perovskite compound CaZrO3, biaxially strained (110) film, ε = -2%, Pnma structure
functional: LDA
remark: not checked against measurements
strain energy relative to the stress-free cell: 20.1 meV per formula unit
mean in-plane stress (positive if tensile): -3.6 GPa

TiO2 (anatase), (001) epitaxial film at a biaxial misfit strain of 0%, I41/amd phase
functional: r2SCAN+rVV10
remark: not checked against measurements
strain energy relative to the stress-free cell: 0.0 meV per formula unit
mean in-plane stress (positive if tensile): 0.0 GPa

Al-doped rutile TiO2 with 2 Al replacing Ti and 1 O vacancy per 16 formula units, lowest-energy configuration found, (101) film under -1% biaxial strain, space group P1
functional: LDA
remark: not checked against measurements; the rutile cell can't hold a distortion that may lower it; for one orientation of the dopants
strain energy relative to the stress-free cell: 6.6 meV per formula unit
mean in-plane stress (positive if tensile): -3.6 GPa

rutile-structured TiO2 with Ti-site Ge substitution (1 in 8 f.u.), (110) epilayer, biaxial strain +2%, SG Cm
functional: LDA
remark: not checked against measurements; for one orientation of the dopants
strain energy relative to the stress-free cell: 39.8 meV per formula unit
mean in-plane stress (positive if tensile): 9.3 GPa

perovskite compound BaZrO3, (001) epitaxial film at a biaxial misfit strain of -1%, I4/mcm phase
functional: LDA
remark: not checked against measurements
strain energy relative to the stress-free cell: 9.0 meV per formula unit
mean in-plane stress (positive if tensile): -2.6 GPa

perovskite LaAlO3, (001) film at -2% biaxial strain, space group I4/mcm
functional: LDA
remark: not checked against measurements
strain energy relative to the stress-free cell: 43.8 meV per formula unit
mean in-plane stress (positive if tensile): -7.7 GPa

perovskite CaHfO3, (110) film at -2% biaxial strain, space group Pnma
functional: r2SCAN+rVV10
remark: not checked against measurements
strain energy relative to the stress-free cell: 24.4 meV per formula unit
mean in-plane stress (positive if tensile): -4.2 GPa

perovskite compound SrTiO3, monoclinic Cc structure, (110) film constrained to the SrIrO3 lattice
functional: LDA
remark: not checked against measurements
strain energy relative to the stress-free cell: 12.9 meV per formula unit
mean in-plane stress (positive if tensile): 3.4 GPa
imposed biaxial strain (positive if tensile): 1.05 %

Y-doped rutile TiO2 with 2 Y replacing Ti and 1 O vacancy per 8 formula units, film orientation: (101), in-plane lattice: clamped to SnO2, space group: P1, configuration: lowest in energy found
functional: LDA
remark: not checked against measurements
strain energy relative to the stress-free cell: 5.9 meV per formula unit
mean in-plane stress (positive if tensile): 2.5 GPa
strain imposed on the film's plane through the basal lattice constant (positive if tensile): 0.61 %
strain imposed on the film's plane through lattice constant c (positive if tensile): 2.96 %

Al-doped rutile TiO2 with 2 Al replacing Ti and 1 O vacancy per 16 formula units, lowest arrangement found, (101) film strained 50% of the way to the lattice of MoO2, space group P1
functional: LDA
remark: not checked against measurements; the rutile cell can't hold a distortion that may lower it; for one orientation of the dopants
strain energy relative to the stress-free cell: 30.8 meV per formula unit
mean in-plane stress (positive if tensile): 6.8 GPa
strain imposed on the film's plane through the basal lattice constant (positive if tensile): 3.07 %
strain imposed on the film's plane through lattice constant c (positive if tensile): -2.65 %

Hf-doped anatase TiO2 (1 Hf replacing Ti per 8 f.u.), (001) epitaxial film at a biaxial misfit strain of 0%, P-42m phase
functional: r2SCAN+rVV10
remark: not checked against measurements
strain energy relative to the stress-free cell: 0.0 meV per formula unit
mean in-plane stress (positive if tensile): 0.0 GPa

perovskite compound SrTiO3, monoclinic Cc structure, (110) film constrained to the SrNbO3 lattice
functional: r2SCAN+rVV10
remark: not checked against measurements
strain energy relative to the stress-free cell: 105.9 meV per formula unit
mean in-plane stress (positive if tensile): 8.4 GPa
imposed biaxial strain (positive if tensile): 3.13 %

rutile TiO2 supercell (8 formula units) containing 1 interstitial H plus 1 Al substituting for Ti, lowest-energy configuration found, (110) film under 0% biaxial strain, space group P1
functional: PBEsol
remark: not checked against measurements
strain energy relative to the stress-free cell: 0.0 meV per formula unit
mean in-plane stress (positive if tensile): 0.0 GPa

perovskite compound BaTiO3, (001) film at +3% biaxial strain, space group Amm2
functional: r2SCAN+rVV10
remark: not checked against measurements
strain energy relative to the stress-free cell: 40.8 meV per formula unit
mean in-plane stress (positive if tensile): 3.5 GPa

rock-salt MgO with 2 Be for Mg in 16 formula units, one quasi-random cell, (111) film at 0% biaxial strain, space group Cm
functional: r2SCAN+rVV10
remark: not checked against measurements
strain energy relative to the stress-free cell: 0.0 meV per formula unit
mean in-plane stress (positive if tensile): 0.0 GPa

La-doped rutile TiO2 with 2 La replacing Ti and 1 O vacancy per 8 formula units, lowest-energy configuration found, (110) film under 0% biaxial strain, space group P1
functional: LDA
remark: not checked against measurements; the rutile cell is partly reconstructed; for one orientation of the dopants
strain energy relative to the stress-free cell: 0.0 meV per formula unit
mean in-plane stress (positive if tensile): 0.0 GPa

perovskite compound BaSnO3, (001) film at +2% biaxial strain, space group Fmmm
functional: PBEsol
remark: not checked against measurements; its symmetry isn't settled
strain energy relative to the stress-free cell: 47.2 meV per formula unit
mean in-plane stress (positive if tensile): 5.3 GPa

perovskite SrTiO3 with 1 Ba for Sr in 4 formula units, (001) film clamped to the lattice of SrMoO3, space group Pm
functional: LDA
remark: not checked against measurements; for one orientation of the dopants
strain energy relative to the stress-free cell: 10.3 meV per formula unit
mean in-plane stress (positive if tensile): 2.7 GPa
imposed biaxial strain (positive if tensile): 1.03 %

rutile TiO2, (101) film strained 25% of the way to the lattice of MoO2, space group P1
functional: r2SCAN+rVV10
remark: not checked against measurements; its symmetry isn't settled
strain energy relative to the stress-free cell: 7.7 meV per formula unit
mean in-plane stress (positive if tensile): 3.6 GPa
strain imposed on the film's plane through the basal lattice constant (positive if tensile): 1.44 %
strain imposed on the film's plane through lattice constant c (positive if tensile): -1.44 %

Hf-substituted perovskite SrTiO3 (1 Hf on Ti sites per 4 formula units), (110) film coherently strained to SrRuO3, space group P1
functional: PBEsol
remark: not checked against measurements; for one orientation of the dopants
strain energy relative to the stress-free cell: 20.0 meV per formula unit
mean in-plane stress (positive if tensile): -3.7 GPa
imposed biaxial strain (positive if tensile): -1.06 %

Zr-substituted perovskite SrTiO3 (1 Zr on Ti sites per 4 formula units), epitaxial (001) film, -2% in-plane biaxial strain, P4 symmetry
functional: r2SCAN+rVV10
remark: not checked against measurements; for one orientation of the dopants
strain energy relative to the stress-free cell: 22.2 meV per formula unit
mean in-plane stress (positive if tensile): -4.4 GPa

perovskite compound GdScO3, (001) epitaxial film at a biaxial misfit strain of +1%, P21/m phase
functional: LDA
remark: not checked against measurements
strain energy relative to the stress-free cell: 11.4 meV per formula unit
mean in-plane stress (positive if tensile): 3.0 GPa

rutile-structured TiO2 with Ti-site Ge substitution (1 in 8 f.u.), (101) film coherently strained to SnO2, space group P1
functional: LDA
remark: not checked against measurements
strain energy relative to the stress-free cell: 154.7 meV per formula unit
mean in-plane stress (positive if tensile): 13.1 GPa
strain imposed on the film's plane through the basal lattice constant (positive if tensile): 4.23 %
strain imposed on the film's plane through lattice constant c (positive if tensile): 9.47 %

Ba-substituted perovskite SrTiO3 (3 Ba on Sr sites per 4 formula units), lowest arrangement found, (001) film at +1% biaxial strain, space group Pmm2
functional: PBEsol
remark: not checked against measurements; for one orientation of the dopants
strain energy relative to the stress-free cell: 4.0 meV per formula unit
mean in-plane stress (positive if tensile): 1.2 GPa

perovskite compound SrTiO3, Cc phase under 0% (001) epitaxial strain
functional: PBEsol
remark: not checked against measurements; its symmetry isn't settled
strain energy relative to the stress-free cell: -0.3 meV per formula unit
mean in-plane stress (positive if tensile): 0.0 GPa

rock-salt-structured MgO with Mg-site Be substitution (2 in 16 f.u.), coherent (111) epilayer on VN, single SQS cell with P1 symmetry
functional: r2SCAN+rVV10
remark: not checked against measurements
strain energy relative to the stress-free cell: 13.5 meV per formula unit
mean in-plane stress (positive if tensile): -7.0 GPa
imposed biaxial strain (positive if tensile): -1.76 %